formula & space group & functional & 4d orbital population per Y atom (occupied states) & 3d orbital population per Sc atom (occupied states) & 3p orbital population per S atom (occupied states) & band center ε_3p − E_VBM of occupied S states [eV] \\
\hline
ScY2Na3S6 & C2/m, No. 12 & DFT-r2SCAN & 1.8 & 1.5 & 4.9 & -1.64 \\